| Crystal | Space group | Functional | ΔEf [eV atom⁻¹] |
|---|---|---|---|
| LaIrPdSb2 | P4/nmm | DFT (r2SCAN) | -0.93 |